* KLiSe (Pnma): PBEsol hole mass (harmonic mean over directions) 0.741 m_e, shear modulus (Hill average) 15.75 GPa, Young's modulus (Hill average) 38.78 GPa, highest zone-centre vibration of the computed cell 335.6 cm⁻¹, Poisson's ratio (Hill average) 0.231, longitudinal speed of sound in a polycrystal 3.882 km/s
* CdCu₂GeSeS₃ (P1): PBEsol (remark: doubtful: the gap is so narrow that the bands may be inverted) hole mass (harmonic mean over directions) 0.388 m_e
* Ge₂AlTaO₆ (Pmm2): r2SCAN (remark: doubtful) hole mass (harmonic mean over directions) 0.721 m_e
* In7As3Sb4 (R3m): MGGAC (remark: doubtful: the gap is so narrow that the bands may be inverted) hole mass (harmonic mean over directions) 0.145 m_e
* ordered Hg₀.₇₅Zn₀.₂₅S₀.₇₅Se₀.₂₅ (P3m1): mTASK hole mass (harmonic mean over directions) 0.232 m_e
* CaCs₂ClI₃ (Immm): PBEsol (remark: doubtful) hole mass (harmonic mean over directions) 1.420 m_e
* PbCa₃F₈ (Pm3̄m): r2SCAN hole mass (harmonic mean over directions) 2.273 m_e, highest zone-centre vibration of the computed cell 397.1 cm⁻¹, energy of mixing from CaF2 and PbF2 in the Fm-3m structure 19.95 meV/atom
* Pb₃S₂Br₂ (C2/m): PBEsol hole mass (harmonic mean over directions) 0.384 m_e, shear modulus (Hill average) 7.02 GPa, Young's modulus (Hill average) 18.57 GPa, Poisson's ratio (Hill average) 0.322, longitudinal speed of sound in a polycrystal 2.062 km/s, transverse speed of sound in a polycrystal 1.057 km/s